Calculated properties

crystal; case; method; remark; result
W replacing Si at the (114)[11̄0] STGB in C11b MoSi₂; solute swapped for a Si atom 0.6 Å from the plane of the boundary, one per 0.81 nm² of boundary area; r2SCAN meta-GGA; not checked against measurements; solute segregation energy, referenced to a substitutional site in bulk MoSi₂ (negative values favour segregation) -1.63 eV
Al atom replacing Si at the coincident-lattice interface between tetragonal MoSi₂(110) and the Si-terminated (111) face of 3C-SiC; one solute per 0.71 nm² of interface, lattice-matched at 4:9 surface cells with a 0.1° twist, mismatch strain of -2% and -2.3% taken up by SiC; GGA-PBEsol; "not checked against measurements; an idealized interface, with no sites tried inside the SiC"; ΔE_seg for the lowest-energy segregation site, bulk MoSi₂ substitutional reference (negative = attractive) -0.07 eV